Q: What does PBE0-D3(BJ)//ωB97X-D3(BJ) give for the gas-phase ion-pair formation e⁻ + BiMe3 → BiMe2⁺ + CH3⁻ + e⁻ (remark: not checked against measurements)?
A: The thermochemical threshold at 0 K is 9.38 eV.

Q: What does r2SCAN give for the Al_Mo-O_i pair in Mo (space group Im3̄m, cubic) (108-site supercell, 3.34 Å apart, sharing 2 host neighbours, O beside 4 Mo) (remark: not checked against measurements; the interaction reaches far, so further shells and periodic images may matter)?
A: The binding energy (positive for attraction) is 0.135 eV.

Q: What does RPBE//rev-vdW-DF2 give for Ta(NH₃)Br₄* dissociation to Ta(NH₃)Br₃* + Br* over ε-TaN(101̄1) with N termination (remark: the top lies below the separated reactants or products)?
A: The intrinsic activation energy of the surface step, from the adsorbed reactant is -0.01 eV.

Q: What does RPA+rSE@PBEsol//r2SCAN+rVV10 give for ZnEt2 adsorbed on amorphous HfO2 with 6.7 OH per nm² (coverage 0.84 per nm², intact) (remark: not checked against measurements; one small patch, and a learned potential made the glass)?
A: The adsorption energy E_ads (negative = exothermic) is -1.02 eV.

Q: What does rev-vdW-DF2 on r2SCAN+rVV10 geometries give for the reaction Al-O + HF → Al-F + H-O of one molecule with one Al-O bond in amorphous-phase Al₂SiO₅ (mean over 2 typical bonds) (remark: barely checked against measurements; a learned potential made the glass; probably about 0.2 eV too low, to judge by coupled cluster on molecules; the search is unsure in glasses with a metal; many such bonds gave no path; the molecule may have easier ways to react; a higher saddle may lie on the way; at some sites a higher saddle may lie on the way)?
A: The saddle-point energy (isolated molecule + pristine glass taken as zero) is 1.06 eV.

Q: What does LAK on r2SCAN geometries give for an O atom (bonded to 3 In and 1 Ga; 3.06 Å from the defect) at an O vacancy holding one H (charge -1; as H on metal; the missing O was bonded to 2 In, 1 Ga and 1 Zn; nearest metals Zn at 1.9 Å, Ga at 2.0 Å, In at 2.1 Å, In at 2.4 Å and Ga at 3.4 Å) in amorphous InGaZnO_x (In/Ga/Zn molar ratio 3/1/2) (remark: such values missed their lab check; a learned potential made the glass; it may ionize in a larger cell; metals trap two of the electrons, and in HSE06 such forms are almost never as stable as charge +1)?
A: The ¹⁷O quadrupole coupling constant (C_Q) is -1.06 MHz.

Q: What does ωB97M-V/SMD//B3LYP-D4 give for the aqueous cleavage of the Si-F bond of SiF3-F by HO2⁻ (keeping its O-O bond) (3 further explicit waters, etchant at 1 mol/L, associative path) (remark: this method missed its lab check)?
A: The reactant complex (RC) electronic energy relative to infinitely separated reactants is -16.7 kJ mol⁻¹, the electronic energy change from the separated reactants to the first intermediate (adduct) is -145.7 kJ mol⁻¹, the electronic energy of transition state 2, where the silicon–oxygen bond forms, relative to infinitely separated reactants is -134.0 kJ mol⁻¹, the relative electronic energy of the second intermediate (adduct, separated reactants set to zero) is -156.0 kJ mol⁻¹, the E(TS3) − E(separated reactants) for the step with 3 H transfers is -121.3 kJ mol⁻¹ and the third-intermediate (adduct) electronic energy relative to the reactants at infinite separation is -154.2 kJ mol⁻¹.

Q: What does ωB97M-V//ωB97X-D3(BJ) give for the gas-phase dissociation SeCl(OiPr)⁻ → Se(OiPr) + Cl⁻ (remark: not checked against measurements)?
A: The D(0 K) is 0.72 eV.

Task: estimate the r2SCAN-D4//ωB97X-D3(BJ) result for the gas-phase dissociative electron attachment e⁻ + PMe2(NHtBu) → PMe2 + NHtBu⁻ (remark: not checked against measurements).
Answer: thermochemical threshold at 0 K 2.29 eV

Task: estimate the TASK on r2SCAN geometries result for hexagonal SiC (4H, P6₃mc) with 1.3×10²¹ Bi atoms/cm³ occupying 2.78% of the C positions (periodic array of neutral dopants, site beside 4 Si (hexagonal), at the undoped r2SCAN lattice, site symmetry 3m, no spin-orbit coupling) (remark: not checked against measurements; another form is close in energy, and other methods may prefer it; the valence band edge is ill-defined).
Answer: theoretical mean energy of the second-lowest majority-spin impurity band in the gap (above the valence band edge) 0.69 eV, theoretical bottom of the second-lowest majority-spin impurity band in the gap (above the valence band edge) 0.30 eV, theoretical top of the second-lowest majority-spin impurity band in the gap (above the valence band edge) 0.990 eV, filling of the second-lowest majority-spin impurity band in the gap 100 %, share on Bi of the second-lowest majority-spin impurity band in the gap 31 % and fraction of the second-lowest majority-spin in-gap impurity band localized on the neighbors of Bi 14 %

Task: estimate the r2SCAN ΔSCF on r2SCAN+rVV10 geometries result for a surface Al atom (bonded to 4 N; 1.7 Å below the surface's top heavy atom; one of 6 alike) of AlN(101̄0) with coadsorbed NH₂ and H, one on each first-layer Al and N atom, respectively (remark: its lab check passed, but had no case like this).
Answer: ΔBE(Al 2p3/2) vs. the substrate peak 0.02 eV, initial-state contribution to the Al 2p3/2 core-level shift relative to the substrate peak -0.29 eV and screening component of the substrate-referenced aluminum 2p3/2 binding-energy shift 0.31 eV

Task: estimate the optB88-vdW//rev-vdW-DF2 result for the splitting of surface-bound IrI into adsorbed iridium and iodine atoms on Ir(111) (remark: this method puts whole depositions too far uphill).
Answer: ΔE of reaction with adsorbates at infinite separation 0.25 eV